Calculated properties

antipolar orthorhombic (Pbca) Hf0.5Zr0.5O2 with S on 6.25% of the anion sites, zero pressure, one Hf16Zr16O60S4 SQS by HSE06 on r2SCAN+rVV10 geometries (remark: not checked against measurements) => theoretical band gap (counting any defect levels) 3.6 eV
(Mg, Ti) co-doped layered hexagonal GaN with 16.7% Mg and 16.7% Ti on the cation sites, layers held flat, in-plane lattice fixed to that of wurtzite (0001) at +2% biaxial strain, one Ga32Mg8Ti8N48 special quasirandom structure by HSE06 on r2SCAN+rVV10 geometries (remark: this method missed its lab check) => theoretical band gap (counting any defect levels) 2.1 eV
zinc blende Al0.67Sc0.33N with Zn on 8.33% of the cation sites and Si on 8.33% of the cation sites, stress-free, one quasi-random Al24Sc16Si4Zn4N48 cell by DFT-LDA (remark: the same calculation in HSE06 missed its lab check) => theoretical band gap (counting any defect levels) 2.0 eV
scandium-doped HfO2 in the polar Pca2_1 phase, Sc on 12.5% of cation sites with compensating V_O on 3.12% of O sites, epitaxial constraint: polar phase (001), biaxial strain 0%, orientation of lowest energy for this phase, 1 SQS, Hf28Sc4O62 by r2SCAN+rVV10 (remark: not checked against measurements) => theoretical band gap (counting any defect levels) 4.3 eV
HfO2:S in the polar Pca21 orthorhombic phase, 3.12% anion-site substitution, supercell of Hf32O62S2, σ_ij = 0 for all components by HSE06 hybrid DFT (remark: not checked against measurements) => theoretical band gap (counting any defect levels) 4.2 eV
Ca/Ta co-substituted Pca2₁ HfO2 (Ca on 6.25% of cation sites, Ta on 12.5% of cation sites), zero stress, single Hf26Ta4Ca2O64 SQS, homogeneous polarization switching via the tetragonal phase by HSE06 on r2SCAN+rVV10 geometries => theoretical band gap (at the transition state) 5.3 eV
a bilayer of GaSe-type GaInSe2 (Se-Ga-In-Se from the bottom) in AbbA CaaC stacking, sites lettered from the bottom, anions in capitals by HSE06 on r2SCAN+rVV10 geometries (remark: not checked against measurements) => theoretical band gap 1.9 eV
vacancy-compensated Ho-doped HfO2 (monoclinic, P21/c) with 12.5% Ho on cation sites and 3.12% vacancies on O sites, zero pressure, one Hf28Ho4O62 SQS by HSE06 on r2SCAN+rVV10 geometries (remark: not checked against measurements; 4f levels left out) => theoretical band gap (counting any defect levels) 5.3 eV
cubic zinc blende Zn0.67Mg0.33O with Se replacing 8.33% of the anions, zero pressure, one Zn32Mg16O44Se4 SQS by HSE06 on r2SCAN+rVV10 geometries (remark: this method missed its lab check) => theoretical band gap (counting any defect levels) 2.0 eV
a bilayer of PtSSe (Se-Pt-S from the bottom) on H-MoTe2 in AbA BaC stacking, sites lettered from the bottom, anions in capitals, strained to a common lattice by rev-vdW-DF2 (remark: not checked against measurements) => theoretical band gap 0.9 eV
polar orthorhombic (Pca21) Hf0.5Zr0.5O2 with Sr on 3.12% of the cation sites and compensating vacancies on 1.56% of the O sites, (111) film at -3% biaxial strain, one quasi-random Zr16Hf15SrO63 cell, uniform polarization reversal with oxygen crossing the cation planes, through Pbcm by HSE06 on r2SCAN+rVV10 geometries => theoretical band gap (at the transition state) 5.0 eV
rutile TiO2 with 2 In for Ti and 1 W for Ti in 16 formula units, lowest arrangement found, stress-free, space group P1 by DD-PBE0 on r2SCAN+rVV10 geometries (remark: not checked against measurements; the rutile cell can't hold a distortion that may lower it) => theoretical band gap 3.1 eV
aluminum-doped Hf0.75Zr0.25O2 in the polar Pca2_1 phase, Al on 6.25% of cation sites with compensating V_O on 1.56% of O sites, all stresses relaxed to zero, one SQS model Hf23Zr7Al2O63, homogeneous (not domain-wall) switching with polar and spacer layers swapped by HSE06 on r2SCAN+rVV10 geometries => theoretical band gap (at the transition state) 5.4 eV
(La, Sb) co-doped rutile TiO2 with 1 La and 1 Sb on Ti sites in 16 formula units, most stable configuration found, fully relaxed cell, P1 symmetry by DD-PBE0 on r2SCAN+rVV10 geometries (remark: not checked against measurements; the rutile cell is partly reconstructed; the rutile cell can't hold a distortion that may lower it) => theoretical band gap 3.2 eV
6.25 cat% La-doped t-HfO2 (P42/nmc) with charge-compensating vacancies on 1.56% of the oxygen sites and dopants filling, one after another, neighboring cation layers normal to the polar-phase b axis, supercell of Hf30La2O63, σ_ij = 0 for all components by r2SCAN+rVV10 (remark: not checked against measurements; the tetragonal cell is distorted, and is tetragonal only on average) => theoretical band gap (counting any defect levels) 4.6 eV
superlattice of alternating (001) layers of perovskite SrTiO3 and SrZrO3, 3/1 cation-layer stacking, stress-free Pc structure by DFT-LDA (remark: not checked against measurements; its symmetry isn't settled) => theoretical band gap 2.1 eV